Computed values

r2SCAN+rVV10 gives the (10-2) surface of CsTeSe3 [P21/c] an ionization potential of 3.53 eV.

r2SCAN with the gap of HSE06, with independent particles gives Gd₆WO₁₂ [R3̄] a film's extinction coefficient k at 248 nm of 0.26 and a film's refractive index n at 248 nm of 2.68.

r2SCAN gives the (011) surface of MnFe4Ga [P-1] a surface energy of 2.17 J/m².

HSE06 predicts that Hg₂CdTe₂S [Cmc2₁] has a theoretical band gap of 0.66 eV.

phonons alone in r2SCAN, at 300 K predicts that Ru2Al3 [I4/mmm] has a mean free path of electrons at 300 K in r2SCAN, with any correction for spin-orbit coupling of 22.3 nm and a phonon-limited resistivity at 300 K in r2SCAN, with any correction for spin-orbit coupling of 8.40 μΩ cm.

r2SCAN gives Ti3MnFe2Co2 [R-3m] a mean screening shift of Co 2p3/2 of 0.01 eV.

r2SCAN predicts that Mn6Co5Ga [Cmmm] has a shear modulus of 100 GPa and a Young's modulus of 246 GPa.

r2SCAN+rVV10 predicts that MgZnPN₃ [Cc] has a shear modulus of 97 GPa and a Young's modulus of 247 GPa.

r2SCAN gives rocksalt HoSe a formation energy of -1.99 eV per atom.

r2SCAN predicts that Mg₂Ru₃O₈ [C2/m] has a shear modulus of 50 GPa and a Young's modulus of 135 GPa.

Meep, on r2SCAN+U with the gap of HSE06 gives V₂SiO₄ [Fd3̄m] a wire-grid extinction ratio at 248 nm of 10.3 dB and a wire-grid transmittance at 248 nm of 66 %.

r2SCAN+U gives MgVO3 [Cmcm] a lowest optical vibration at Γ of 93 cm⁻¹.

r2SCAN+rVV10 gives the (021) surface plane of Sr₂CdSbP [Cmc2₁] (remark: may be polar) a surface energy of 0.84 J/m².

r2SCAN+rVV10 gives the (102) surface plane of Ba₅Sb₂O₂ [P4/mmm] (remark: may be polar) a surface energy of 0.68 J/m².

r2SCAN+rVV10 gives Rb₃RhF₆ [Fm3̄m] a volume of 18.6 Å³ per atom.

r2SCAN+U predicts that K2Ni3Ge5O14 [P-1] has a free path beyond which half of the heat is carried at 300 K by the Boltzmann equation in r2SCAN+U of 12.1 nm and a share of the heat-carrying phonons' scattering that is by four-phonon collisions at 300 K by the Boltzmann equation in r2SCAN+U of 19.0 %.

r2SCAN predicts that MoCoB [Pnma] has a phonon-limited resistivity at 300 K along the best direction in r2SCAN of 29.56 μΩ cm.

r2SCAN gives LaMn₂Ni₃ [P6/mmm] a formation energy of -0.24 eV per atom.

Boltzmann equation in r2SCAN predicts that MgBe₂Se₃ [Cmc2₁] (temperature: 300, grain: 20) has a mean lattice thermal conductivity at 300 K by the Boltzmann equation in r2SCAN of 20.24 W/(m K), a lattice thermal conductivity in its worst direction at 300 K by the Boltzmann equation in r2SCAN of 18.48 W/(m K), a ratio of the best direction's lattice thermal conductivity to the worst's at 300 K by the Boltzmann equation in r2SCAN of 1.15, a mean width of the phonons, as a share of their frequency, at 300 K by the Boltzmann equation in r2SCAN of 0.60 %, a share of the lattice thermal conductivity that is tunnelling between modes at 300 K by the Boltzmann equation in r2SCAN of 0.65 % and a mean lattice thermal conductivity in r2SCAN at 300 K in grains of 20 nm of 4.11 W/(m K).

HSE06 gives mullite-type SmMn₂O₅ (remark: 4f levels left out) a theoretical least direct gap of 3.10 eV.

r2SCAN predicts that Zr₃Sn₇O₂₀ [Cmmm] has a formation energy of -2.39 eV per atom.

r2SCAN predicts that the (132) surface of In2AlP3 [Imm2] has a surface energy of 0.82 J/m².

HSE06 predicts that CaFe2O4-type SrIn₂O₄ has a complexity factor of the holes in HSE06 of 7.3, a hole mass in HSE06, in the lightest direction of 2.14 mₑ, a hole mass in HSE06, in the heaviest direction of 8.09 mₑ, a least vertical distance from the holes' band to the next, near its edge, in HSE06 of 0.00 eV, an assured complexity factor of the holes in HSE06 of 6.8 and an assured density-of-states mass of the holes in HSE06 of 9.54 mₑ.

r2SCAN+U predicts that SrMgV(PO₄)₂ [P1̄] has a bulk modulus of 81 GPa.

r2SCAN+U predicts that monoclinic Fe₂(SO₄)₃ has a net magnetic moment of 0.00 μB per atom.

r2SCAN gives the (110) surface of Sr(IO3)2·H2O [P21/c] a surface energy of 0.38 J/m².

r2SCAN predicts that the (111) surface plane of ScPtBi [F4̄3m] has a surface energy of 1.32 J/m².

DD-RSH-CAM with spin-orbit coupling gives chalcopyrite ZnSnP₂ a theoretical band gap of 1.78 eV. Experimentally, it has a band gap of 1.66 eV (chalcopyrite, at Γ).

HSE06 predicts that Cu₂CdSnTe₃Se [Cm] has a theoretical least direct gap of 0.68 eV, a density of 5.86 g/cm³ and an energy above competing phases of 9 meV/atom.

r2SCAN gives BaPd2Ga [Pmmn] a phonon-limited resistivity at 300 K along the best direction in r2SCAN, with any correction for spin-orbit coupling of 10.82 μΩ cm.

r2SCAN+U, with HSE06's ε∞ gives ZnNiFe4O8 [F-43m] a static dielectric constant of 15.5. As measured, Ni0.5Zn0.5Fe2O4 (alloy, Fd-3m) has a static permittivity of 10.6 (ceramic, microwave frequency).

r2SCAN+rVV10 gives the (010) surface plane of Cs₂Rb₂O [Pbam] a surface energy of 0.11 J/m².